DFT results

1. polar Pca2₁ phase of Hf0.5Zr0.5O2 with 12.5 cat.% Pr and compensating vacancies on 3.12% of O sites, fully relaxed, one Hf14Zr14Pr4O62 special quasirandom structure (SQS), single-domain, x_1 along the long axis and x_3 along P, with P referenced to fluorite: LDA (remark: not checked against measurements) elastic stiffness C44 71 GPa, elastic stiffness C55 66 GPa, elastic stiffness C66 96 GPa
2. reaction Ru(CH2CHCHCH2)(PhEt)* → Ru(CH2CHCHCH2)* + PhEt* on Ru(10-15) precovered with 5.9 O per nm², 1.69 nm² cell, PhEt: ethylbenzene: RPBE//rev-vdW-DF2 (remark: the layer rearranges into a higher form than its reference, and a lower one may exist; the search may have missed a lower arrangement of the layer; a lower path, on which other bonds change too, may exist; the clean surface's value is doubtful; only an estimate, as no saddle converged) transition-state destabilization relative to the clean surface, both energies referenced to the gas (positive = less stable) 2.34 eV
3. monoclinic-phase HfO2 (-111), bare prior to replacing O with 2 F (0.8 per square nanometre), recoil ejection of HfF2 from the surface, single trajectory, E_recoil = 21.24 eV, HfF2 with its bridging ligands kicked collectively along the outward normal, 5 Hf–O + 3 F–Hf bonds to the surface, Hf depth 1.23 Å below the top atom, cell area 1.31 nm², 0 K, leaving fragment = kicked atoms + ligands still attached − any lost: r²SCAN molecular dynamics sphere-projected magnetic moment of the leaving fragment at 129.7 fs 0.00 Bohr magnetons, sphere-projected magnetic moment of the leaving fragment at 171.08 fs 0.00 Bohr magnetons, sphere-projected magnetic moment of the leaving fragment at 222.78 fs 0.00 Bohr magnetons
4. an extra Be atom in amorphous Ru70Ta30, relaxed from the largest voids, mean over sites: RPBE on r²SCAN geometries (remark: not checked against measurements; a learned potential made the glass) solution energy with respect to elemental bulk Be -0.52 eV
5. InGaZnO4 (P2/m), F on O's site next to W on In's site, with its cations ordered, on the In site with 6 O neighbours at a mean 2.19 Å and the O site with 1 Ga + 3 In neighbours at a mean 2.15 Å, net spin 1 μB at charge +3 and 2 μB at charge +2: DD-r²SCAN (remark: the pair isn't bound at some charges) ΔQ in the one-dimensional configuration coordinate diagram (+3/+2) 4.35 amu^½ Å, peak atomic displacement for the +3/+2 charge-state pair 0.41 Å
6. clean α-Al2O3(1-102) surface, etch step *OH + *OH → *O + H2O(g) (H2O forming from OH and a neighbouring OH; once the site has reacted with 2 HF), cell area 1.22 nm²: RPBE//r²SCAN+rVV10 (remark: not checked against measurements; a better way to the gas may need less; the initial surface may have a lower form) effective barrier (largest energy rise from an earlier to a later state along the pathway, including desorption) 2.80 eV
7. rhombohedral Bi2Se3, B substituting for Bi (BBi), atoms exchanged with reservoirs of the pure elements: r²SCAN+rVV10 with HSE06 band edges (remark: not checked against measurements) formation energy ΔE_f with the Fermi level at the center of the bandgap 1.64 eV, most stable charge state with the Fermi level at midgap 0.00 e
8. W (Im-3m), substitutional Cr (W site) at the mixed-character 1/2⟨111⟩ dislocation with 71° between line and Burgers vector, b = 1/2⟨111⟩, line direction ⟨111⟩, slip plane (110), defect spacing of 8.2 Å along the line: GGA-PBEsol Cr nearest-neighbour distance at the dislocation core 2.39 Å, Löwdin charge on Cr at the dislocation core 0.30 e, lowest-energy site to core center distance 1.3 Å, excess Voronoi volume of its most stable site in the clean dislocation core -3.1 %
9. isolated Pt adatom at the A step of stepped Au(111) (square microfacet): GGA-PBEsol (remark: the same calculation in r2SCAN+rVV10 missed its lab check on metal adatoms) adsorption energy of the adatom attached to the step from the lower terrace, free-atom reference (negative = bound) -5.407 eV
10. rutile SnO2, Zn–Zn defect pair (ZnSn–ZnSn), charge -3, spin 1/2, about Cs symmetry, nucleus: Sn with 6 O at 2.02 to 2.09 Å, 4.84 Å from the atom with the most spin, mean of 2 alike: PBEsol on HSE06 geometries (remark: a mean over unlike nuclei or directions; another electronic state than HSE06's; the isotropic part lacks core polarization) isotropic ¹¹⁹Sn hyperfine coupling constant A_iso 19.2 MHz, anisotropic ¹¹⁹Sn hyperfine coupling constant b (A∥ = a + 2b) -0.88 MHz
11. InF3(01-12), reaction In* + 3 F* + 3 iPrOH(g) → In vacancy + In(OiPr)3(g) + 3 HF(g) at a top In atom (originally bonded to 6 F), 1.17 nm² cell: rev-vdW-DF2//r²SCAN+rVV10 (remark: r2SCAN+rVV10 missed its lab check on which materials etch) overall reaction energy, normalized per atom removed 4.99 eV
12. Zn2SnO4 (P4122) with Ce at 1.5×10²¹ cm⁻³ on 6.25% of Zn sites, neutral dopants periodically arranged on sites of symmetry 2 with 4-fold oxygen coordination, undoped lattice constants from r2SCAN, SOC omitted: LAK on r²SCAN geometries (remark: not checked against measurements) mean energy of the second-lowest majority-spin Ce f level in the conduction band (above the valence band edge) 4.40 eV, bottom of the second-lowest majority-spin Ce f level in the conduction band (above the valence band edge) 4.17 eV, top of the second-lowest majority-spin Ce f level in the conduction band (above the valence band edge) 4.52 eV, filling of the second-lowest majority-spin Ce f level in the conduction band 0.0 %, share on Ce of the second-lowest majority-spin Ce f level in the conduction band 90 %